{"compound": "Pd4AgAl5", "space_group": "P4/mmm", "method": "AM05", "cell volume per atom [A^3/atom]": 14.4}